{"compound": "YLu2TaO7", "space_group": "Cmcm", "method": "SevenNet-0 (machine-learned potential)", "mean atomic volume [Å³ per atom]": 12.9}
{"compound": "trigonal V-Re compound V2Re7", "space_group": "P-3m1", "system": "biaxially strained by -0.8% in the (0001) plane", "method": "r²SCAN", "mean atomic volume [Å³ per atom]": 14.3}
{"compound": "NiAg2Mn2O6", "space_group": "R-3", "method": "PET-OMat-S (machine-learned potential)", "remark": "not the ground state", "mean atomic volume [Å³ per atom]": 11.9}
{"compound": "Pb5Ge3O8", "space_group": "Cm", "method": "MACE-MPA-0 (machine-learned potential)", "mean atomic volume [Å³ per atom]": 19.3}